Computed values

crystal, symmetry, system, method, remark, substitution energy [eV]
Hf4Zr3C3N4, Cm, "B_C (site 2 of 3), site fraction 1/9", HSE06, -, 0.98
Cu3Au-type TiIr3, -, "vanadium on the Ti site, site fraction 1/8", r²SCAN+D3(BJ)+SOC, -, 0.91
ordered CaZn2Ga1.5Al0.5, C222, "Pb_Ga (5-fold site), site fraction 1/9", r²SCAN-L, doubtful: it includes the strain energy of another functional's geometry, 0.66
V7Ge, Pm-3, "Si_Ge, site fraction 1/4", PET-OMat-S (machine-learned potential), -, -0.55
ordered Mg0.5Cd0.25Hg0.25Se, P3m1, "Li_Cd, site fraction 1/4", PET-OMat-S (machine-learned potential), -, -0.47
LiCuAl2Se4, I-4, "Pb_Li, site fraction 1/8", HSE06, doubtful, 4.48
HfNAt, -, "O substituting for N in a sheet, 1 in 8", r²SCAN+D3(BJ), doubtful, -1.47
CZSiS, Pmn21, "C_Si, site fraction 1/4", r²SCAN+D4+SOC, -, 4.20
ordered In0.75Al0.25P0.5Sb0.5, Pm, "Se_P (next to 1 Al and 3 In), site fraction 1/8", r2SCAN, -, 0.35
Pd2In3, P-3m1, "Ni_In (6-fold site), site fraction 1/18", BEEF-vdW, doubtful: it includes the strain energy of another functional's geometry, 1.28
ordered ZnS0.2Te0.8, Cm, "Sb_Zn (next to 4 Te), site fraction 1/25", r²SCAN+D3(BJ), doubtful: it includes the strain energy of another functional's geometry, 2.99
ordered In0.25Al0.75As0.25Sb0.75, P1, "Se_As, site fraction 1/4", PET-OMAD-S (machine-learned potential), -, -0.25
BaAs2P, C2/m, "S_P, site fraction 1/8", PET-OMat-S (machine-learned potential), -, 0.65
Ti2NbMo3, C2, "Fe_Mo (next to 6 Mo, 4 Nb and 4 Ti), site fraction 1/12", LDA, doubtful: it includes the strain energy of another functional's geometry, 0.15
TaMnIr2, P4/mmm, "Pb_Ta, site fraction 1/8", MACE-MPA-0 (machine-learned potential), -, 3.21
GaAlPSb, Pm, "Ge substituting for Sb (site 2 of 2), 1 in 8", r2SCAN, doubtful, 0.75
Ni3V2O8, Cmce, "Cu substituting for Ni (site 2 of 2), 1 in 6", SOGGA11, doubtful: it includes the strain energy of another functional's geometry, 0.80
stephanite (Ag5SbS4), -, "Pb_Sb, site fraction 1/4", optB88-vdW, doubtful: it includes the strain energy of another functional's geometry, -0.03
dinickel germanide, P63/mmc, "Mn_Ge, site fraction 1/12", r²SCAN+rVV10, doubtful: it includes the strain energy of another functional's geometry, 0.39
CaF2-type nickel disilicide, -, "Bi_Ni, site fraction 1/16", LDA, doubtful: it includes the strain energy of another functional's geometry, 6.43
CaYAgS3, C2/m, "P_S (next to 4 Ag and 2 Y), site fraction 1/18", r²SCAN+D3(BJ)-ATM, -, 1.80
zinc-blende SiGe, F-43m, "Be substituting for Si, 1 in 16", r2SCAN, -, 1.41
AgCuHgSnS4, I-4, "Bi_Sn, site fraction 1/4", HSE06, doubtful: it includes the strain energy of another functional's geometry, 1.73
hexagonal tantalum diboride, -, "Se_B, site fraction 1/16", AM05, doubtful: it includes the strain energy of another functional's geometry, 7.97